Simulation summary

crystal & symmetry & system & functional & remark & result \\
\hline
isolated neutral Ru–Sb atom pair & - & lowest state identified, spin-unrestricted SCF & scalar-relativistic Hartree-Fock & unlike r2SCAN's & twice the total spin projection (2S_z) at 0.45 Å 5; twice the total spin projection (2S_z) at 0.5 Å 7; twice the total spin projection (2S_z) at 1.3 Å 3; twice the total spin projection (2S_z) at 1.4 Å 3; twice the total spin projection (2S_z) at 1.5 Å 5; twice the total spin projection (2S_z) at 1.6 Å 3 \\
Au adatom on a free-standing 1H-WS$_2$ monolayer containing a single top-layer S vacancy & - & landing site when arriving from above & r2SCAN+rVV10 & this method missed its lab check & h above the central plane of the sheet 1.95 Å \\
P6_3mc ZnO & - & (0001) film, -3% biaxial strain, lowest-barrier unconstrained switching path found, 48 f.u. & DFT (LDA) & not checked against measurements & energy barrier to polarisation reversal, ΔE$_b$ 84.5 meV per formula unit \\
HfCp(NMe2)3 adsorbed on bare RuO2(110) & - & coverage 0.85 per nm², intact & rev-vdW-DF2 & the same calculation in r2SCAN+rVV10 missed its lab check; at best metastable, as a reacted form is lower in r2SCAN+rVV10 & adsorption energy (negative if bound) -2.17 eV \\
aqueous cleavage of the As-O bond of As(OH)2-OAs(OH)2 (a cluster model of the native oxide of a III-V compound of As) by HF2⁻ & - & microsolvated by 3 additional H2O, c(etchant) = 1 mol/L, direct path without an adduct & PBE0-D3(BJ)/SMD//B3LYP-D4 & this method missed its lab check; the change with temperature is unreliable & common logarithm of the transition-state theory (TST) rate per bond per second in 1 molar etchant at 80 °C 2.6 \\
Mg-Cu-Sn compound MgCu$_4$Sn & F$\bar{4}$3m, cubic & relaxed using the r2SCAN functional & r2SCAN with spin–orbit coupling + Boltzmann transport with a constant mean free path & not checked against measurements & orbital contribution to the transverse MR ratio (3-axis avg., B·λ = 100 T·nm) 1.3 %; orbital contribution to the transverse MR ratio (3-axis avg., B·λ = 1000 T·nm) 61 %; orbital LMR at B × MFP = 100 T nm (mean of three axes) 0.41 %; orbital LMR at B × MFP = 1000 T nm (mean of three axes) 11 % \\
bond scission in MoO(NH$_3$)Cl$_2$* to give MoOCl$_2$* and NH$_3$* on a β-Mo$_2$N(001) slab terminated by Mo and N atoms & - & - & rev-vdW-DF2 & this method puts whole depositions too far uphill; the program warned about an electronic state & reaction energy relative to isolated adsorbed species, without coadsorbate interactions -0.03 eV \\
amorphous phase of InGaZnO$_4$ (270 K/ps quench) & - & O atom (bonded to 1 In, 1 Ga and 2 Zn; 3.98 Å from the defect) at interstitial H (charge +1; as a hydroxyl; nearest metals Zn at 2.4 Å, Zn at 2.6 Å, In at 2.7 Å, Ga at 3.0 Å and In at 3.0 Å) & DFT (r2SCAN) & such values missed their lab check; a learned potential made the glass; includes a lasting rearrangement of the glass & ¹⁷O C_Q 3.83 MHz; asymmetry parameter η of the electric field gradient tensor 0.59 \\
a-InGaZnO (In:Ga:Zn = 3:1:1) & - & O atom (bonded to 1 In, 1 Ga and 2 Zn; 3.01 Å from the defect) at interstitial H (charge -1; as a hydroxyl; nearest metals Zn at 2.3 Å, Zn at 2.5 Å, In at 2.5 Å, In at 2.8 Å and Ga at 3.0 Å) & DFT (r2SCAN) & not checked against measurements; a learned potential made the glass; metals trap two of the electrons, and in HSE06 such forms are almost never as stable as charge +1; includes a lasting rearrangement of the glass; without the cell's charged background, about 0.2 eV higher per unit of positive charge; with the core hole its sign may differ & initial-state ΔBE(O 1s) vs. the O mean in the defect-free film 0.02 eV; O 1s binding energy shift without final-state effects, relative to the same atom in the absence of the defect 0.01 eV \\
the aqueous equilibrium [LaF(H2O)8]²⁺ ⇌ [LaF(OH)(H2O)6]⁺ + H2O + H⁺ & - & - & ωB97M-V/SMD//B3LYP-D4 with no outer waters and a literature proton hydration energy & this method missed its lab check; the method's mean absolute error on like measurements is 4.1 log units & pKa (25 °C) 12.7; Δ$_r$G⦵(25 °C) 72.4 kJ/mol \\
substitutional As at the Ir site 0.8 Å below the Si-terminated IrSi(011) surface & - & lattice parameters b < a < c, As moves off the lattice site on relaxation & RPBE on rescaled rev-vdW-DF2 geometries & the same calculation in rev-vdW-DF2 missed its lab check on pure metals; metastable, as the impurity lies lower away from the site & E$_{subst}$ for As replacing Ir, with μ(As) = E(AsH$_3$, gas) − (3/2)E(H$_2$, gas) and μ(Ir) = E(solid Ir) per atom 0.65 eV \\
T-phase (P42/nmc) ZrO$_2$ (110) film with 7 layers of metal ions and vacuum on both sides & - & indices defined for lattice constants 3.6, 3.6, 5.2 Å, nothing adsorbed & r2SCAN+rVV10 & not checked against measurements; it may have no barrier to the lower form; only metastable & γ$_{surf}$ (mean of both faces) 2.08 J/m^2; energy measured from that of the bulk P21/c monoclinic structure 551.8 meV per cation; excess energy over the most stable geometry identified for the same slab 79 meV per cation; unsigned vacuum potential jump ΔV$_{vac}$ between opposite faces 0.01 eV \\
clean NiSi(010) (Pnma setting, b the shortest axis) & - & O atom (bonded to Mo, and to Si of the surface) of intact adsorbed MoOCl4, adsorbed at a surface density of 0.89 × 10¹⁴ per cm² & PBEsol ΔSCF on r2SCAN+rVV10 geometries & its lab check passed, but had no case like this; the thin slab distorts; the surface is metastable, as it has a lower form; at best metastable, as a reacted form is lower & O 1s XPS peak position on a Fermi-referenced binding-energy scale calibrated with one measured line 530.74 eV \\
rutile-phase TiO$_2$ containing 2 Lu in place of Ti and 1 vacant O site per 16 formula units & - & lowest-energy configuration found, zero stress, space group P1 & DD-PBE0 on r2SCAN+rVV10 geometries & not checked against measurements; the rutile cell can't hold a distortion that may lower it; 4f levels left out & calculated bandgap energy 3.51 eV \\
heavily doped InGaZnO$_4$ (R3m) in which 3.1×10²¹ tantalum atoms per cm³ replace 25% of the indium atoms & - & crystalline, separate Ga and Zn layers, periodic dopants (q = 0), undoped r2SCAN cell, w/o SOC & LAK on r2SCAN geometries & not checked against measurements & energy shift of the top of the valence band on doping, with the cores of the host atoms lined up 0.051 eV; fraction of spectral weight preserved at the valence band edge 97 %; Ta share of the VB edge 0.1 %; minority-spin VBM minus majority-spin VBM 0.001 eV; doping-induced conduction band edge shift (aligned at the host cores) 0.049 eV; Bloch spectral weight of the CB edge 89 % \\
SiO2 on Si(001) (model 4) & - & O atom (bonded to 2 Si at 1.64 Å with an angle of 130°; 3.6 Å from the defect's centre; 1.2 Å into the amorphous SiO2 from the interface) at a Si dangling bond (backed by three Si, a model of the Pb1 centre) (charge 0; spin moment 1 μB; 0.8 Å into the Si from the interface) in a stack & PBEsol ΔSCF on HSE06 geometries & atoms' shifts narrowly missed their lab check; one small model of the interface; the mean of any spin-split line & O 1s binding energy shift relative to the average inside the defect-free amorphous SiO$_2$ -0.68 eV \\